Computed values

| formula | system | method | remark | barrier height from the adsorbed reactant to the transition state [eV] |
|---|---|---|---|---|
| the reaction Ru(CH2CHCHCH2)(PhEt)* → Ru(PhEt)* + CH2CHCHCH2* on Ru(10-15) precovered with 1.2 PhEt per nm² | 1.69 nm² cell, PhEt: ethylbenzene | r²SCAN+rVV10//rev-vdW-DF2 | the same calculation in rev-vdW-DF2 missed its lab check on clean surfaces' barriers; an adsorbate's ring lies on the surface, and has nearly left its metal; the barrier may be too high, as the path starts above the reactants' lowest state; the saddle has no imaginary mode on a rigid slab | 0.79 |
| cyclo[C(CH2CH3)(O)CHCHCHCH]* → EtCp* + O* on Ir(100) | - | RPBE//rev-vdW-DF2 | - | 0.61 |